Crystal, Space group, Theory, Result
MgCN2, C2/m, HSE06, calculated minimum direct band gap 4.82 eV
Os2Si, Cmcm, r2SCAN, ΔHf -0.15 eV atom⁻¹
ScTaO3S, P-1, r2SCAN+rVV10, volume 13.3 Å3/atom
TaCo3Ru4, Im-3m, r2SCAN, density 11.54 g/cc; ΔE vs. competing phases 175 meV per atom; cohesive energy 5.87 eV atom⁻¹; density of states at the Fermi level 0.66 per eV per atom
BaGe2O4, P21/c, r2SCAN, density 4.86 g/cc; ΔE vs. competing phases 72 meV per atom; cohesive energy 5.14 eV atom⁻¹
Al2SnO5, C2/c, r2SCAN+rVV10, volume 9.9 Å3/atom
CuHfF2, P1, r2SCAN, density 8.97 g/cc; ΔE vs. competing phases 105 meV per atom; cohesive energy 5.51 eV atom⁻¹; density of states at the Fermi level 0.18 per eV per atom
LiCrO2, Fd-3m, r2SCAN+U, ΔHf -2.41 eV atom⁻¹